DFT results

When unstrained ZnSiAs2 (chalcopyrite, I-42d) is measured, the band gap is 1.74 eV (300 K). According to HSE06 hybrid DFT, tetragonal ZnSiAs₂ in I-42d, #122 (keeping the ZnSiP₂ lattice) has a theoretical band-gap energy of 1.49 eV.

At the OFR2 level, cubic PdNiIn₂ in Fm-3m, #225 shows a theoretical band-gap energy of 0.00 eV.

At the HSE06 hybrid DFT level, trigonal Cu₃O in P-31m, #162 (under an applied pressure of 3 GPa) (remark: doubtful) shows a theoretical band-gap energy of 0.33 eV.

According to PBE0, rhombohedral CdZn₆S₇ in R3m, #160 (shear strain of +5.4% between the [11-20] and [0001] directions) has a theoretical band-gap energy of 3.39 eV.

When unstrained BeSe (F-43m) is measured, the band gap is 4.0 eV. At the GW (G₀W₀@r2SCAN) level, wurtzite BeSe in P6₃mc, #186 (shear strain of +4.5% between the [1-100] and [11-20] directions) shows a theoretical band-gap energy of 4.29 eV.

When GeO2 (P42/mnm) is measured, the band gap is 4.68 eV (rutile). At the DD-RSH-CAM level, rutile GeO₂ in P4₂/mnm, #136 shows a theoretical band-gap energy of 5.41 eV.

At the HSE06 hybrid DFT level, tetragonal Nb₂Ru in P4/mmm, #123 shows a theoretical band-gap energy of 0.00 eV.

At the TASK level, triclinic PtO₂F₂ in P-1, #2 shows a theoretical band-gap energy of 1.59 eV.

At the PBEsol+SOC level, monoclinic Rb₂HfBr₄I₂ in C2/m, #12 shows a theoretical band-gap energy of 2.42 eV.

According to HSE06 hybrid DFT, rhombohedral MgSnCl₆ in R-3, #148 has a theoretical band-gap energy of 3.67 eV.

According to DD-r2SCANH, tetragonal NaKSe in P4/nmm, #129 has a theoretical band-gap energy of 3.22 eV.

According to GW (G₀W₀@PBE), HfPdGe in F-43m has a theoretical band-gap energy of 0.90 eV.